ωB97M-V//r²SCAN+rVV10 gives the reaction OH* + Hthd → thd* + H2O (Hthd = 2,2,6,6-tetramethyl-3,5-heptanedione (enol)) on methylated amorphous SiO2 (a model of SiOCH), with 2.8 Si-CH3 and 1.4 OH per nm² (1.45 nm² cell) (remark: r2SCAN+rVV10 missed its lab check on barriers; a higher saddle may lie on the way; one patch of a glass that a learned potential made; the slab may have a lower form) an activation barrier relative to the adsorbed state of 1.79 eV and a transition-state energy relative to the separated reactants of 0.64 eV.